Calculated properties

HSE06 gives Mg on B's site in h-BN (P63/mmc) an ε(+1/0) − Ev of 0.98 eV, an Ec − ε(+1/0) of 4.57 eV, an ε(0/-1) − Ev of 1.85 eV and an Ec − ε(0/-1) of 3.70 eV. r2SCAN predicts that the La-Si pair (La_Zr–Si_Hf) in HfZrO4 (hafnium zirconium oxide) (Pc, monoclinic) (ordered alloy) (remark: the host may rearrange around La_Zr–Si_Hf(+1)) has an ε(+1/0) − Ev of 0.30 eV. r2SCAN+rVV10 with HSE06 band edges predicts that a missing W atom in 3R-WS2 (remark: further charges may be stable) has an ε(0/-1) − Ev of 0.32 eV, an Ec − ε(0/-1) of 1.29 eV, an ε(-1/-2) − Ev of 0.81 eV, an Ec − ε(-1/-2) of 0.80 eV, an ε(-2/-3) − Ev of 1.33 eV and an Ec − ε(-2/-3) of 0.28 eV. r2SCAN with HSE06 band edges gives Sr vacancy in SrMgSi (Pnma) an ε(0/-1) − Ev of 0.01 eV, an Ec − ε(0/-1) of 0.35 eV, an ε(-1/-2) − Ev of 0.03 eV and an Ec − ε(-1/-2) of 0.32 eV.